HgLiTe (No. 62), (100) surface, 7.8 Å film by r2SCAN → VBM depth below vacuum 4.94 eV
ordered Bi₂S₀.₅Se₂.₅ (No. 12), atomically thin sheet, 2 layers by HSE06@PBE → VBM depth below vacuum 5.79 eV
HfRe₂S₃Se₃, atomically thin sheet by PBE (remark: doubtful) → VBM depth below vacuum 5.14 eV
HfSSe, neutral Hf vacancy (next to 4 S and 2 Se) in a sheet, 27-atom cell by SCAN (remark: doubtful) → VBM depth below vacuum 6.52 eV
Si₂CGe (No. 26), (110) surface, 12.0 Å film by PBE+D3 → VBM depth below vacuum 4.92 eV
LaOF (F-43m), (110) surface, 10.2 Å film by PBE → VBM depth below vacuum 4.72 eV
InOBr (Pmmn), sheet, 1 layer by r2SCAN+rVV10 → VBM depth below vacuum 7.56 eV
Bi₃SbSe₃Te₃ (No. 6), atomically thin sheet, 1 layer by LDA (remark: doubtful) → VBM depth below vacuum 5.71 eV
tetragonal rutile tin dioxide, (001) surface, 6.5 Å film by r2SCAN → VBM depth below vacuum 7.23 eV; vs lab value: SnO2 (P42/mnm): ionisation energy 7.9 eV
ordered Ge₀.₂₅Si₀.₇₅ (No. 31), (100) surface, 5.8 Å film, hydrogen-capped by LDA → VBM depth below vacuum 4.68 eV
YSc₅N₆ (No. 12), (100) surface, 9.7 Å film by PBE → VBM depth below vacuum 3.40 eV
wurtzite copper(I) chloride, (112̄0) surface, 9.3 Å film by RPBE → VBM depth below vacuum 5.11 eV
hexagonal diamond silicon (No. 194), (101̄0) surface, 16.6 Å film, hydrogen-capped by HSEsol → VBM depth below vacuum 4.88 eV
In₂AlPAs₂ (No. 44), (010) surface, 18.7 Å film by r2SCAN → VBM depth below vacuum 5.21 eV
MgTiO₃ (magnesium titanate) (No. 12), (001) surface, 5.9 Å film by LDA → VBM depth below vacuum 6.98 eV
ScSnSe₂I (No. 119), (100) surface, 4.5 Å film by PBE → VBM depth below vacuum 5.73 eV